First-principles data

Q: What does DFT (r2SCAN) give for an In atom (neighbours O at 2.18, 2.18, 2.19, 2.19 and 2.20 Å; H at 1.89 Å; nearest metal Ga at 2.97 Å; 1.89 Å from the defect) at an O vacancy holding two H (charge 0; as two H on metals; the missing O was bonded to 3 In; nearest metals In at 1.9 Å, In at 2.2 Å, In at 2.3 Å, Zn at 2.9 Å and Zn at 3.2 Å) in amorphous In-Ga-Zn-O (In:Ga:Zn = 4:2:3) (remark: not checked against measurements; a learned potential made the glass; with the core hole its sign may differ)?
A: The initial-state In 1s core-level binding energy shift relative to the In average in the defect-free film is 0.06 eV and the initial-state In 1s core-level binding energy shift relative to the same atom in the defect-free structure is -0.03 eV.

Task: estimate the ωB97X-D3(BJ) result for gaseous Sb(OMe)3 (name: trimethoxoantimony).
Answer: Hirshfeld charge q(Sb) 0.61 e, minimum Hirshfeld fragment charge q(OMe) of one methoxo ligand -0.21 e and maximum Hirshfeld charge among the OMe ligands -0.20 e

Q: What does hybrid DFT (HSE06) give for S on O's site in rutile GeO2 (space group P42/mnm)?
A: The PL band width W(300 K) for electron capture by the +1 state is 0.65 eV.

Task: estimate the r²SCAN+rVV10 result for hydridodimethylaluminium adsorbed on bare TiN(100) surface (1.16 nm² periodic slab model).
Answer: change in the surface-normal dipole moment per cell on adsorption, positive if its positive end is on the vacuum side -0.16 e Å, ΔΦ_ads 0.22 eV, ZPE correction to the adsorption energy 0.10 eV and harmonic entropy change of adsorption, ΔS_ads(250 °C, 1 bar) -208 J/(mol K)

Task: estimate the HSE06-D3(BJ)//r²SCAN+rVV10 with a CCSD(T) cluster correction result for the etch step (*N)3Si(NH2) + HF(g) → (*N)2SiF(NH2) + *NH (HF breaking the Si-N back bond) on Si3N4 (amorphous, surface NH2: 4.3 nm⁻², surface NH: 4.3 nm⁻²) (Si site with initial Si-N bond lengths of 1.72, 1.75, 1.77 and 1.77 Å, cleavage of the 1.77 Å bond, 1.16 nm² surface cell) (remark: r2SCAN+rVV10 missed its lab check on barriers; a higher saddle may lie on the way; its edge-sharing tetrahedra may be unusually reactive; one patch of a glass that a learned potential made; one site of one small amorphous model; the saddle covers only a later part of the step; the surface is metastable, as it has a lower form).
Answer: activation barrier relative to the adsorbed reactants 1.96 eV and ΔETS vs. isolated reactants 1.13 eV

Q: What does a collision-limit estimate on r²SCAN-D4//PBE0-D3(BJ) give for the gas-phase reaction SnMe3(OMe) → SnMe2(OMe) + Me (remark: not checked against measurements)?
A: The log10 of the upper-bound first-order rate constant (s⁻¹) in the high-pressure limit at 200 °C is -9.9, the log10 of the upper-bound first-order rate constant (s⁻¹) in the high-pressure limit at 300 °C is -4.9 and the log10 of the upper-bound first-order rate constant (s⁻¹) in the high-pressure limit at 400 °C is -1.4.

Task: estimate the hybrid DFT (HSE06) result for an interstitial Cr atom in wurtzite AlN (atoms exchanged with reservoirs of the pure elements) (remark: a lower state may be missing; a hybrid suits this metal reservoir poorly; not checked against measurements).
Answer: formation energy with the Fermi level at midgap 6.13 eV, ground-state defect charge for EF − EV = Eg/2 2 e, charge-state +3 formation energy (EF at the VB maximum) -1.23 eV, charge-state +2 formation energy (EF at the VB maximum) 0.53 eV, charge-state +1 formation energy (EF at the VB maximum) 3.41 eV and charge-state 0 formation energy (EF at the VB maximum) 7.86 eV

Q: What does B2GP-PLYP-D3(BJ)//ωB97X-D3(BJ) give for gaseous TiEtCl3 (name: trichloro(ethyl)titanium) (remark: not checked against measurements)?
A: The vertical IP is 9.97 eV, the adiabatic ionisation energy is 9.16 eV, the vertical EA is 1.51 eV, the adiabatic electron affinity Eea is 2.04 eV and the vertical electron detachment energy of the anion is 2.44 eV.

Task: estimate the DD-RSH-CAM result for an interstitial Ru atom in Y3Al5O12 garnet (remark: a lower state may be missing; this method missed its lab check on levels).
Answer: ZPL energy for electron capture by the +3 charge state 4.59 eV, reorganization energy for electron capture by the q = +3 defect 1.17 eV, average phonon energy for electron capture in charge state +3 82 meV, S (Huang–Rhys, lower bound) for e⁻ capture at q = +3 14.3, classical electron capture barrier for charge state +3 2.48 eV and photoluminescence peak energy for radiative recombination of a conduction-band electron with the defect in charge state +3 3.42 eV

Task: estimate the DD-RSH-CAM result for a Ta atom occupying a B lattice site in zinc-blende BP (space group F-43m) (remark: a charge may not be stable).
Answer: ZPL energy for electron capture by the +1 charge state 1.23 eV

Task: estimate the r²SCAN+rVV10 result for an unsupported 16-cation-layer HfO2 (112) slab cleaved from the tetragonal P42/nmc phase (orientation given in the axes of a 3.6 × 3.6 × 5.2 Å cell, both faces clean, constrained to its original symmetry) (remark: not checked against measurements; keeps its phase only while its symmetry is held; the k-mesh can miss a band edge).
Answer: mean electron affinity χ of the two faces, referenced to the bulk conduction band minimum 0.96 eV

Q: What does PBEsol ΔSCF on r²SCAN+rVV10 geometries give for a C atom (bonded to 3 H and Si; one of 3 alike) of intact adsorbed SiMe3(OH) on adsorbate-free Si(100) with buckled Si-Si dimers in a p(2×2) arrangement (coverage = 0.85/nm2) (remark: its lab check passed, but had no case like this; at best metastable, as a reacted form is lower)?
A: The C 1s binding energy (referenced to the vacuum level of the adsorbate-free surface, calibrated to one measured line) is 289.75 eV.

Q: What does DFT (r2SCAN) give for tetragonal I1 Se8 Ta2 (space group I422) (at the r2SCAN equilibrium geometry) (remark: without dispersion, so weakly bound layers or chains may lie too far apart)?
A: The product of bulk resistivity and electron mean free path for current along a, with constant mean free path is 3180 ×10⁻¹⁶ Ω m², the resistivity–mean free path product for transport along c, constant-λ approximation is 41.0 ×10⁻¹⁶ Ω m² and the resistivity scaling figure of merit ρλ (constant-λ approximation, from orientation-averaged σ) is 120 ×10⁻¹⁶ Ω m².

Task: estimate the r²SCAN + Boltzmann transport with a constant mean free path result for orthorhombic Lu1 Ni1 Sn4 (space group Cmmm) (at the r2SCAN equilibrium geometry, lattice constants ordered a < c < b) (remark: not checked against measurements).
Answer: orbital magnetoresistance with the field perpendicular to the current (three-axis average, field × mean free path = 100 T nm) 6.3 %, orbital magnetoresistance with the field perpendicular to the current (three-axis average, field × mean free path = 1000 T nm) 120 %, longitudinal orbital MR ratio [ρ(B) − ρ(0)]/ρ(0) at Bℓ = 100 T nm, three-axis mean 2.7 % and longitudinal orbital MR ratio [ρ(B) − ρ(0)]/ρ(0) at Bℓ = 1000 T nm, three-axis mean 29 %

Q: What does harmonic transition-state theory on RPBE//rev-vdW-DF2 give for decomposition of adsorbed CHCHCHCHCHCHCCH to adsorbed CHCHCHCHCCH and adsorbed C2H2 on Al-terminated θ-CuAl2(001) (remark: the surface itself rearranges)?
A: The log10 of the forward rate constant in s⁻¹ at 200 °C is -1.0, the log10 of the forward rate constant in s⁻¹ at 300 °C is 1.7, the log10 of the forward rate constant in s⁻¹ at 400 °C is 3.5 and the log10(k_rev/s⁻¹) at 300 °C, per site at unit coverages is 0.1.

Task: estimate the DFT (r2SCAN) result for the recoil ejection of O from the surface of bare α-Al2O3(0001) (kick 25° from the outward normal at a random open azimuth to the O atom, which has 3 O-Al bonds to the surface and lies 0.14 Å below the highest atom, 1.37 nm² cell at 0 K).
Answer: mean length of its O-Al bonds to the surface (before the kick) 1.79 Å, Bader charge on the kicked O atom before the kick -1.64 e and avg. Bader charge (bonded Al neighbors, pre-kick) 2.49 e